Computed values

monoclinic hafnia in P2₁/c, Au_Hf center, M_tot = 1 μ_B at q = -4, M_tot = 0 μ_B at q = -5 | DFT-r2SCAN (remark: it has rearranged away from the named sites; one charge is never the lowest (negative U); an unsure charge correction; such energies were too low in their lab check) | vertical defect-to-conduction-band transition energy, initial charge -5 2.29 eV
beta-Ga2O3 in C2/m, interstitial C, net spin 1 μB at charge -1 and 0 μB at charge -2 | DD-r2SCAN (remark: such values missed their lab check) | vertical defect-to-conduction-band transition energy, initial charge -2 2.26 eV